Simulation summary

Task: estimate the DFT-LDA result for layered Li2MnO3 in C2/m (+1.6% uniaxial strain along [010], other dimensions held) (remark: doubtful).
Answer: hole effective mass (harmonic mean over directions) 3.183 m0